Computed values

amorphous Al2O3 on amorphous SiO2, O vacancy with added 2 H (charge +2; 3.0 Å into the amorphous Al2O3 from the interface; nearest its centre are H at 1.4 Å, O at 1.9 Å and Al at 2.0 Å) in a stack
functional: PBEsol on HSE06 geometries
remark: atoms' shifts narrowly missed their lab check; one small model of the interface
initial-state O 1s BE with the defect minus that without it, for one atom 2.8 Å from the defect center: 1.17 eV
initial-state Al 2p BE with the defect minus that without it, for one atom 2.9 Å from the defect center: 1.30 eV
initial-state O 1s BE with the defect minus that without it, for one atom 2.9 Å from the defect center: 1.69 eV
initial-state Al 2p BE with the defect minus that without it, for one atom 3.3 Å from the defect center: 1.84 eV
initial-state O 1s BE with the defect minus that without it, for one atom 3.5 Å from the defect center: 1.15 eV
initial-state O 1s BE with the defect minus that without it, for one atom 3.6 Å from the defect center: 1.05 eV

GaP:Be (F-43m, N_Be = 3.9×10²⁰ cm⁻³, 1.56% of Ga sites), periodically doped with neutral impurities, r2SCAN cell parameters from before doping, excluding SOC
functional: LAK on r²SCAN geometries
remark: the same calculation in HSE06 missed its lab check
optical hole mass with E_F shifted rigidly in the undoped host bands to give the same hole count: 0.473 mₑ
unscreened plasma frequency ħω_p (rigid-band model of the undoped host, same hole density): 1.06 eV

gas-phase reaction ReCl5 + HI → ReCl4I + HCl
functional: PBE0-D3(BJ)//ωB97X-D3(BJ)
remark: the same calculation in ωB97M-V missed its lab check on transition metals' reaction enthalpies; strong spin-orbit coupling is left out
reaction enthalpy ΔH_r (298 K): -18.0 kJ/mol

hydroxylated wurtzite ZnO(0001), with 5.6 bridging OH per nm², surface O atom (bonded to 2 H and Zn; donating 2 H bonds to O; 0.6 Å above the adsorbate-free surface's top heavy atom) beside intact adsorbed HfCl4, coverage 0.92 per nm²
functional: r²SCAN ΔSCF on r²SCAN+rVV10 geometries
remark: its lab check passed, but had no case like this; the slab has an unscreened polarization field; the slab's own field lowers the top's lines by roughly 0.2 eV against the substrate's; a bond of the surface opens
E_B(O 1s) (adsorbate-free surface E_vac = 0, calibrated to one experimental line): 535.85 eV
O 1s BE shift from the substrate signal: 2.57 eV
initial-state contribution to the substrate-referenced oxygen 1s binding-energy shift: 0.84 eV

amorphous oxide of Ga and Zn in the atomic ratio 1:1, O atom (bonded to 1 Ga and 2 Zn at 1.84 to 2.01 Å), sample 6, generated by quenching, no defect introduced
functional: HSE06 on r²SCAN geometries
remark: such values missed their lab check; a learned potential made the glass
¹⁷O quadrupole coupling C_Q (eQV_zz/h): 2.58 MHz

fluorinated β-Ga2O3(010), θ(F) = 11.6 nm⁻², reaction Ga* + 3 F* + CF3COOH(g) → Ga vacancy + GaF2(CF3COO)(g) + HF(g) at a top Ga atom (originally bonded to 3 F and 2 O), 1.37 nm² surface cell
functional: r²SCAN+rVV10
remark: this method missed its lab check on which materials etch; the surface is metastable, as it has a lower form
ΔE_rxn per atom removed (overall reaction): 4.62 eV

Cl diffusion along the Σ17 (410)[001] symmetric tilt grain boundary in fcc Cu
functional: RPBE
remark: the same calculation in r2SCAN missed its lab check
segregation energy relative to the most stable site in bulk Cu (negative = favourable): -1.39 eV

NbN (niobium(III) nitride) in P-6m2, no. 187, In_N center, rich limits from the elemental reference phases or the onset of spontaneous vacancy formation, neglecting secondary compound phases
functional: PBEsol on r²SCAN geometries
remark: not checked against measurements
In impurity formation energy in the Nb-rich limit, referenced to bulk In: 9.62 eV
In impurity formation energy in the N-rich limit, referenced to bulk In: 12.28 eV

Mn on the Ni site at the coincidence interface between NiAl(110) and Si-terminated 3C-SiC(111), solute at an Ni site, 0.4 Å from the interface plane, 1.16 nm² of interface per solute atom, matching 10:14 surface unit cells, rotated 10.9°, SiC at 1.4% and -0.6% strain
functional: DFT-r2SCAN
remark: not checked against measurements; an idealized interface, with no sites tried inside the SiC
impurity segregation energy with respect to a substitutional lattice site in bulk NiAl (negative if bound): -1.02 eV

fluorinated α-Al2O3(0001) with 15.3 F/nm², ligand transfer F* + AlCl(CH3)2 → CH3* + AlFCl(CH3), which hands CH3 to a top Al atom (originally bonded to 3 O and 3 F; already with 1 CH3 in place of as many F), 1.37 nm² surface cell
functional: ωB97M-V//r²SCAN+rVV10
remark: not checked against measurements
energy of adsorption before the reaction step (negative if bound): -0.49 eV
reaction energy from the separated reactants to the separated products, in the surface's lowest form found: 1.23 eV

(0001) surface of β-Si3N4 covered with NH2 (6.0 nm⁻²) and NH (6.0 nm⁻²), reaction N-H* + P(NMe2)3 → N-P(NMe2)2* + HNMe2 (first ligand exchange), 1.50 nm² supercell
functional: HSE06-D3(BJ)//r²SCAN+rVV10
remark: r2SCAN+rVV10 missed its lab check on barriers
ΔE‡ relative to the adsorbed reactants: 1.98 eV
barrier height measured from the separated reactants: 1.29 eV
reverse barrier from the adsorbed products: 2.29 eV
largest energy rise from any state to any later state along the reaction coordinate, including product desorption: 1.98 eV

AlN (aluminium nitride), V_N–Si_Al complex, spin-polarized, total moment 1 μB at charge state +3 and 0 μB at charge state +2, not the lowest-energy structure but a metastable one at charge state +3
functional: DFT-r2SCAN
remark: one charge is never the lowest (negative U); the pair isn't bound at some charges; one charge would lose its carrier to a band; such barriers missed their lab check, and real ones can be far lower
hole capture barrier E_b (classical, CCD, initial charge state q = +2): 0.33 eV